Calculated properties

amorphous SiO2 with 1.4 free OH per nm², etch step (*O)3Si(OH) + HF(g) + H2O(g) → (*O)2SiF(OH) + *OH + H2O(g) (HF breaking the Si-O back bond, with H2O as the proton's relay), at the Si that starts bonded to O at 1.62, O at 1.63, O at 1.65 and O at 1.66 Å, whose 1.66 Å bond breaks, 1.45 nm² cell by transition-state theory on HSE06-D3(BJ)//r²SCAN+rVV10 (remark: r2SCAN+rVV10 missed its lab check on barriers; a lower adsorbed state, with the proton already passed, may exist; one patch of a glass that a learned potential made; one site of one small amorphous model; the surface is metastable, as it has a lower form) -> log10 of the rate constant in s⁻¹ for passage from the adsorbed state through the TS at 25 °C 1.3, log10 of the rate constant in s⁻¹ for passage from the adsorbed state through the TS at 250 °C 5.8, log10 of the rate constant in s⁻¹ for passage from the adsorbed state through the TS at 600 °C 8.2
otherwise bare Si(001)-(2×1), reaction Cl* + H* → HCl(g) (recombinative desorption) at the two atoms of one dimer (Si-Cl and Sn-H), 2.36 nm² cell by transition-state theory on r²SCAN+rVV10 (remark: this method missed its lab check on barriers; the products lie above the transition state) -> log10 k (k in s⁻¹) at 400 °C -0.2, log10 k (k in s⁻¹) at 600 °C 2.9, log10 k (k in s⁻¹) at 800 °C 4.8, log10 k (k in s⁻¹) at 1000 °C 6.2